Simulation summary

vacuum-separated ZrO2 (001) slab containing 6 cation planes and constructed from the non-centrosymmetric orthorhombic structure (space group Pca2_1), P ∥ c, 2 H2O(ads) per face and 1 H⁺ transferred (+ face → − face) per 27 Å² cell | r2SCAN+rVV10 (remark: not checked against measurements; sensitive to the arrangement of H; the k-mesh can miss a band edge) | IP of the P+ surface: 6.04 eV | E_vac − E_VBM at the negative polar surface: 5.53 eV | electron affinity (EA) on the face with positive polarisation charge: 1.72 eV | electron affinity (EA) on the face with negative polarisation charge: 1.21 eV | computed band gap (counting any surface states): 4.32 eV
t-Hf0.5Zr0.5O2 (110) slab in vacuum (P42/nmc, 6 cation layers), cations ordered in alternating Hf and Zr planes, 2 H2O added to each face of the 26 Å² surface cell, Miller indices for a 3.6 × 3.6 × 5.2 Å cell | r2SCAN+rVV10 (remark: the same calculation in HSE06 missed its lab check; it may have no barrier to the lower form; sensitive to the arrangement of H; only metastable; the k-mesh can miss a band edge) | E_vac − E_VBM(bulk) averaged over both surfaces: 6.04 eV
slab model of the monoclinic HfO2 (010) surface (P21/c, free-standing, 6 cation layers), 1-by-2 cell, both faces clean | r2SCAN+rVV10 (remark: the same calculation in HSE06 missed its lab check; the k-mesh can miss a band edge) | E_vac − E_VBM(bulk) averaged over both surfaces: 8.27 eV
unsupported (11-20) nanosheet of 7 cation layers taken from the wurtzite polymorph of AlN (P6_3mc), nothing adsorbed on either face | r2SCAN+rVV10 (remark: not checked against measurements; the k-mesh can miss a band edge) | average ionization potential of the two surfaces: 6.01 eV | average electron affinity (EA) of the top and bottom surfaces: 2.47 eV | computed band gap (counting any surface states): 3.54 eV
free-standing TiO2 in the rutile structure (P42/mnm, (100) slab, thickness = 6 cation layers), pristine surfaces, ε_biaxial = +2% | one-shot HSE06 on r2SCAN+rVV10 orbitals and geometries (remark: this method missed its lab check; the k-mesh can miss a band edge) | E_vac − E_VBM(bulk) averaged over both surfaces: 8.30 eV
unsupported ultrathin film of alpha-phase Ga2O3 (corundum, R-3c) consisting of 6 cation layers parallel to (11-20), hkl in the 5.0 × 5.0 × 13.4 Å cell setting, 2 H2O/39 Å² adsorbed on each face | r2SCAN+rVV10 (remark: the same calculation in HSE06 missed its lab check; sensitive to the arrangement of H; the k-mesh can miss a band edge) | E_vac − E_VBM(bulk) averaged over both surfaces: 6.58 eV
unsupported ultrathin film of alpha-phase Al2O3 (corundum, R-3c) consisting of 8 cation layers parallel to (01-12), hkl in the 4.8 × 4.8 × 13.0 Å cell setting, 3 H2O/24 Å² adsorbed on each face | r2SCAN+rVV10 (remark: not checked against measurements; some molecules are loosely bound and turn easily; sensitive to the arrangement of H; the k-mesh can miss a band edge) | average ionization potential of the two surfaces: 6.07 eV | average electron affinity (EA) of the top and bottom surfaces: 0.80 eV | computed band gap (counting any surface states): 5.26 eV
free-standing (100) film of 8 cation layers cut from body-centred tetragonal (P42/mnm) ZnO, Miller indices referred to a 5.5 × 5.5 × 3.3 Å cell, clean surface | r2SCAN+rVV10 (remark: not checked against measurements; the k-mesh can miss a band edge) | average ionization potential of the two surfaces: 5.84 eV | average electron affinity (EA) of the top and bottom surfaces: 4.72 eV | computed band gap (counting any surface states): 1.12 eV
a free-standing (-111) film of 6 cation layers cut from monoclinic (P21/c) ZrO2, bare, doped with 2 Gd for Zr and 1 O vacancy per 44 Å² cell, dopants in the middle layers | one-shot HSE06 on r2SCAN+rVV10 orbitals and geometries (remark: not checked against measurements; the k-mesh can miss a band edge; 4f levels left out) | ionization potential (IP) at the face with the higher vacuum level: 7.61 eV | depth of the valence band maximum below the lower of the two surface vacuum levels: 7.15 eV | χ (face with higher E_vac): 2.91 eV | electron affinity of the surface with the lower vacuum level: 2.45 eV | computed band gap (counting any surface states): 4.70 eV
free-standing SnO2 in the rutile structure (P42/mnm, (100) slab, thickness = 3 cation layers), nothing adsorbed on either face | HSE06 on r2SCAN+rVV10 geometries (remark: not checked against measurements; the k-mesh can miss a band edge) | average ionization potential of the two surfaces: 8.99 eV | average electron affinity (EA) of the top and bottom surfaces: 5.92 eV | computed band gap (counting any surface states): 3.07 eV